Computed values

According to LAK on r2SCAN geometries, an O atom (bonded to 1 Ga and 2 Zn; 3.43 Å from the defect) at interstitial H (charge -1; as H on metal; nearest metals Zn at 1.7 Å, Ga at 1.7 Å, Ga at 2.7 Å, Zn at 2.8 Å and Zn at 3.1 Å) in amorphous Ga-Zn oxide (Ga:Zn = 1:2) (remark: such values missed their lab check; a learned potential made the glass; usually not the lowest form at this charge; the sign means little, as η is near 1) has a ¹⁷O C_Q of 2.85 MHz.
According to r2SCAN meta-GGA, an O atom (bonded to 4 Zn; 3.07 Å from the defect) at interstitial H (charge -1; as a hydroxyl; nearest metals Zn at 2.2 Å, Zn at 2.4 Å, Zn at 2.4 Å, Zn at 2.4 Å and Zn at 2.8 Å) in amorphous ternary oxide containing gallium and zinc in a mole ratio of 1 to 5 (remark: such values missed their lab check; a learned potential made the glass; it may ionize in a larger cell; metals trap two of the electrons, and in HSE06 such forms are almost never as stable as charge +1; includes a lasting rearrangement of the glass) has a ¹⁷O C_Q of -3.06 MHz and a quadrupole asymmetry parameter η of 0.20.
According to LAK on r2SCAN geometries, an O atom (bonded to 2 In and 2 Zn at 1.96 to 2.25 Å) in amorphous In-Ga-Zn oxide (In:Ga:Zn = 2:1:2) (defect-free, quenched sample 7) (remark: such values missed their lab check; a learned potential made the glass) has a ¹⁷O C_Q of 1.25 MHz.
At the r2SCAN meta-GGA level, an O atom (bonded to 5 Zn; 2.96 Å from the defect) at interstitial H (charge -1; as H on metal; nearest metals Zn at 1.5 Å, Zn at 1.8 Å, Zn at 2.1 Å, Zn at 2.7 Å and Zn at 3.1 Å) in amorphous ternary oxide containing indium and zinc in a mole ratio of 1 to 3 (remark: such values missed their lab check; a learned potential made the glass; usually not the lowest form at this charge) shows a ¹⁷O C_Q of 1.84 MHz and a quadrupole asymmetry parameter η of 0.64.